Simulation summary

orthorhombic RhPS (Pbca) by r2SCAN+rVV10 => bulk modulus 174 GPa
orthorhombic GaHfNbO6 (Pna2_1) by hybrid DFT (HSE06) => computed least direct gap 5.29 eV, density 7.30 g/cm³, energy above competing phases 32 meV/atom
BaCaAg4 (P6/mmm) by DFT (r2SCAN) => root-mean-square Fermi velocity 7.51 10⁵ m/s, plasma frequency along a 4.64 eV, plasma frequency along b 4.64 eV, plasma frequency along c 3.05 eV
rhombohedral LuTaV2O6 (R3) by r2SCAN+U => density 7.80 g/cm³, energy above competing phases 37 meV/atom
zinc-blende MnSe (F-43m) by DFT (r2SCAN) => density 4.46 g/cm³, energy above competing phases -204 meV/atom, cohesive energy 3.82 eV/atom; vs experiment: MnSe (Fm-3m): density = 5.55 g/cm³ (288 K); MnSe (α, Fm-3m): cohesive energy = 697.5 kJ/mol (298 K, mass spectrometry)
monoclinic Sr3WO6 (tristrontium tungstate) (P2_1/c) by hybrid DFT (HSE06) => computed least direct gap 4.74 eV
trigonal MgCd2GeTe2Se2 (P3m1) by r2SCAN+rVV10 => formation energy -0.66 eV/atom
monoclinic H3PO2 (C2) by r2SCAN+rVV10 => volume 11.3 Å³/atom